* InGaAl2N3As [Cm, no. 8]: r2SCAN meta-GGA (remark: doubtful) average high-frequency dielectric constant 7.244, long-wavelength refractive index n∞ averaged over polarisation directions 2.691
* Al2SiTe [I-42d, no. 122], [001], [100] shear strain component = +2.25%: PBE0 calculated bandgap energy 2.19 eV
* SrAgGe3 [I4mm, no. 107]: r2SCAN meta-GGA ρλ along the c-axis 98.85 10⁻¹⁶ Ω m²
* WRu2Cu [P4/mmm, no. 123], same cell size and shape as WPt2Cu: r2SCAN meta-GGA ρλ along the c-axis 9.005 10⁻¹⁶ Ω m²
* CoSi (cobalt monosilicide) [Pnma, no. 62], +2.4% biaxial (001) strain at constant perpendicular cell length: r2SCAN meta-GGA density of states within about 0.2 eV of the Fermi energy 0.583 states/eV per atom, elastic strain energy 18.86 meV per atom, mean in-plane stress σ∥ (positive = tensile) 10.38 GPa
* MgAlGaSnAs4 [I-4, no. 82], under an applied pressure of 1 GPa: HISS lowest optical phonon frequency at Γ (imaginary shown as negative) 81.22 cm-1
* TaNb2Mo2Rh [I4mm, no. 107], under an applied pressure of 16 GPa: N12 density of states within about 0.4 eV of the Fermi energy 0.673 states/eV per atom
* SrAu2Te2 [P-3m1, no. 164]: rev-vdW-DF2 elastic tensor component C44 8.13 GPa, Poisson's ratio νH in the Hill approximation 0.327